Calculated properties

Q: What does DD-PBE0 on HSE06 geometries give for Cl on O's site next to Zr on Al's site in α-Al2O3 (R-3c) (charge 0, spin 1, about C1 symmetry, nucleus: O with 3 Al at 1.78 to 1.92 Å and 1 Zr at 2.11 Å, 2.11 Å from the atom with the most spin) (remark: the ground state is unsure)?
A: The isotropic part of the ¹⁷O hyperfine tensor is -1.57 MHz, the ¹⁷O anisotropic HFCC A<sub>aniso</sub> (A∥ = A<sub>iso</sub> + 2A_aniso) is 2.49 MHz and the site spin magnetisation (Voronoi-cell integration) is 0.104 electrons.

Task: estimate the r2SCAN meta-GGA result for polar orthorhombic (Pca21) Hf0.5Zr0.5O2 with La on 3.12% of the cation sites and H on 1.56% of the anion sites (stress-free, one quasi-random Zr16Hf15LaO63H cell, single domain, axis 1 the long one and 3 along the polarization as counted from fluorite) (remark: not checked against measurements).
Answer: elastic stiffness constant C<sub>44</sub> 89 GPa, elastic stiffness constant C<sub>55</sub> 84 GPa and elastic stiffness constant C<sub>66</sub> 122 GPa

Q: What does r²SCAN with half a core hole give for an O atom (neighbours In at 2.10 Å (which has 5 O), In at 2.12 Å (5 O), In at 2.18 Å (6 O), In at 2.54 Å (6 O)) in amorphous In-Zn-O with In:Zn = 5:1 (quenched, defect-free, sample ID 4, 1 eV broadening applied, energy calibrant: measured ZnO peak) (remark: such values missed their lab check; a learned potential made the glass)?
A: The leading-edge position of the O K-edge XAS at σ<sub>abs</sub> = 0.25 Mb is 531.21 eV, the O K-edge absorption centroid position in the 528–548 eV window is 538.33 eV, the E<sub>peak</sub> (O K-edge XAS, peak 1 of 4) is 533.3 eV, the O K-edge XAS peak position (peak 2 of 4) is 536.9 eV, the energy of the 3rd of 4 absorption maxima at the oxygen K edge is 538.9 eV and the energy of the 4th of 4 peaks in the oxygen K-edge X-ray absorption spectrum is 541.1 eV.

Task: estimate the rev-vdW-DF2 result for the reaction Si2H6* → SiH3SiH2* + H* on Ni/Si-terminated NiSi(111) precovered with 0.6 iPr-dad per nm² (1.54 nm² cell, iPr-dad: 1,4-diisopropyl-1,4-diazabutadiene) (remark: this method missed its lab check on clean surfaces' barriers).
Answer: reverse activation energy relative to the separately adsorbed products 1.32 eV and apparent activation barrier, referenced to the gas-phase reactant -0.45 eV

Task: estimate the r2SCAN meta-GGA result for heavily doped InSb (F-43m) with 6.25% substitution of Sb by C ([C] = 9.0×10²⁰ cm⁻³) (neutral dopants in a periodic supercell, lattice constants fixed at the undoped r2SCAN+rVV10 values, without SOC) (remark: the same calculation in HSE06 missed its lab check; the doped cell's gap is inverted).
Answer: calculated bandgap shift upon doping, measured between the host-like band edges -0.344 eV

Task: estimate the HSE06 hybrid DFT result for a Si vacancy with added H near the interface of Si<sub>3</sub>N<sub>4</sub> on Si(001) (3.8 Å on the silicon side of interface no. 1) (remark: one site in one model; the passivant doesn't stay bonded at the defect; includes a wider rearrangement of the stack; this method missed its lab check).
Answer: Fermi energy relative to the Si VBM at which charge states +1 and 0 are equally stable 0.77 eV

Q: What does PBEsol ΔSCF on r²SCAN+rVV10 geometries give for an O atom (in C6H5CoO; bonded to C) of the adsorbed product of the step CoCp(CO)2 → Co(C5H5)(CO)* + CO* on clean Al(111) (adsorbed at an areal density of 0.91/nm²) (remark: not checked against measurements; the product may have lower forms)?
A: The E<sub>B</sub>(O 1s) plus adsorbate-free surface work function, minus E<sub>B</sub> of O bonded to C in gaseous CoCp(CO)2 is -2.52 eV.

Task: estimate the LC-ωPBE result for a threefold-coordinated Ga atom with one dangling bond and three N neighbours, near the interface between SiO<sub>2</sub> and the polar faces of Al<sub>0.25</sub>Ga<sub>0.75</sub>N (0.6 Å into the Al0.25Ga0.75N from interface 1, the metal face, (0001), of Al0.25Ga0.75N against SiO2, total charge 0, reaction: among the atoms of Ga• + H2O, a step that breaks Ga-O and O-H and forms Al-O, Ga-H, Ga-O and Ga-O) (remark: one path at one site in one model; an end point may not be fully relaxed; may include a change elsewhere in the stack; the reactants have a lower arrangement; not checked against measurements).
Answer: E<sub>IS</sub> − E(DB⁰) − E(H<sub>2</sub>O, gas) -1.48 eV